Calculated properties

1. amorphous InGaZnO4, Ga atom (bonded to 4 O; 2.60 Å from the defect) at interstitial H (charge +1; as a hydroxyl; nearest metals Ga at 2.4 Å, Ga at 2.6 Å, In at 2.7 Å, In at 2.8 Å and In at 2.8 Å): LAK on r2SCAN geometries (remark: such values missed their lab check; a learned potential made the glass) quadrupole interaction constant C_Q of the ⁷¹Ga nucleus -8.8 MHz